bare Pt(111), one impact of a neutral 4 eV Xe atom, incident at 45° from the normal, on a line that passes 1.72 Å from Pt at the top and 1.99 Å from Pt at the top, slab at 0 K, depths below the host's highest atom, negative above it; r²SCAN molecular dynamics (remark: one trajectory, not a mean); substrate kinetic energy E<sub>k</sub> at 1.3 fs: 0.00 eV; substrate kinetic energy E<sub>k</sub> at 27.2 fs: 0.00 eV; substrate kinetic energy E<sub>k</sub> at 53.7 fs: 0.00 eV; substrate kinetic energy E<sub>k</sub> at 80.2 fs: 0.00 eV; substrate kinetic energy E<sub>k</sub> at 107.3 fs: 0.01 eV; substrate kinetic energy E<sub>k</sub> at 136.7 fs: 0.27 eV
Br-terminated Si(100)-(2×1) (one Br per dimer atom), one impact of a neutral 25 eV Ar atom, incident along the normal, aimed at a point 0.1 Å from the highest atom, which is Br, on a line that passes 0.10 Å from Br 2.1 Å above the top and 0.70 Å from Si at the top, slab at 0 K, depths below the host's highest atom, negative above it; r²SCAN molecular dynamics (remark: one trajectory, not a mean); substrate kinetic energy E<sub>k</sub> at 48.8 fs: 17.00 eV; substrate kinetic energy E<sub>k</sub> at 89.7 fs: 11.49 eV; substrate kinetic energy E<sub>k</sub> at 467.7 fs: 7.65 eV